Simulation summary

## Al6 Ca1 Y2 in P6/mmm, No. 191
r2SCAN meta-GGA results
elastic stiffness constant C11: 171 GPa
elastic stiffness constant C12: 33.1 GPa
elastic stiffness constant C13: 41.0 GPa
elastic stiffness constant C33: 78.9 GPa
elastic stiffness constant C44: 70.2 GPa